a (110)-oriented Zr2CrZn surface (P4/mmm) (9.2-Å-thick slab) was studied in BEEF-vdW (remark: doubtful: it includes the strain energy of another functional's geometry), where its specific surface energy equals 1.75 J m⁻².
Within PBEsol, a (001)-oriented Pd3AgZn surface (C2/m) (7.0-Å-thick slab) is found to have a specific surface energy of 1.60 J m⁻².
Within r2SCAN+rVV10, a (11-20)-oriented ZnHfN2 surface (P3m1) (9.7-Å-thick slab) is found to have a specific surface energy of 1.96 J m⁻².
The (010) surface of NbVO5 (P21/m) (3.7 Å film) was studied in r2SCAN, where its specific surface energy equals 0.58 J m⁻².
The (100) surface of LaRuSn3 (I4mm) (7.1 Å film) was studied in r2SCAN+SOC, where its specific surface energy equals 0.98 J m⁻².
a (001)-oriented MgB2C2 surface (Pnnm) (6.9-Å-thick slab) was studied in PET-MAD-S 1.6 (machine-learned potential), where its specific surface energy equals 2.77 J m⁻².
a (101)-oriented GdZnSn2 surface (P4/nmm) (11.9-Å-thick slab) was studied in r2SCAN (remark: doubtful: it includes the strain energy of another functional's geometry), where its specific surface energy equals 0.88 J m⁻².
Within HISS, a (010)-oriented K2Cd3SnP4 surface (Cm) (8.6-Å-thick slab) (remark: doubtful: it includes the strain energy of another functional's geometry) is found to have a specific surface energy of 0.51 J m⁻².